First-principles data

formula & symmetry & system & method & remark & result & lab value \\
\hline
MgCu$_{2}$Zn & Fm$\bar{3}$m & - & LDA & - & bulk modulus 117 GPa & - \\
TlAlO2 & P63/mmc & - & MS0 & - & formation energy from the elements -2.09 eV/atom & - \\
ThSe$_{2}$Cl$_{2}$ & C2/m & - & r2SCAN+D3(BJ) & doubtful & hole conductivity effective mass (directional harmonic mean) 1.208 m_0 & - \\
HfZr$_{2}$C$_{3}$ & P3m1 & -1.6% (0001) biaxial strain & PBEsol & - & lowest q = 0 optical phonon frequency ν$_{opt}$ (minus sign if imaginary) 58.91 cm-1 & - \\
MgO & - & +0.5% [111] uniaxial strain & HSE06 & - & computed VBM–CBM gap 6.51 eV & unstrained MgO (rock-salt, Fm-3m): band gap = 7.8 eV (approximate) \\
MgCd$_{5}$Se$_{6}$ & C222 & - & r²SCAN & - & lowest q = 0 optical phonon frequency ν$_{opt}$ (minus sign if imaginary) 41.98 cm-1; ⟨ε$_{∞}$⟩ 6.004; direction-averaged n(0) 2.450 & - \\
Ag$_{2}$ZnGeTe$_{4}$ & I$\bar{4}$2m & - & HSE06 & doubtful & computed minimum direct band gap 0.374 eV & - \\
Zn$_{4}$SnTe$_{5}$ & R$\bar{3}$m & - & r²SCAN & - & volume per atom 25.0 Å^3/atom & - \\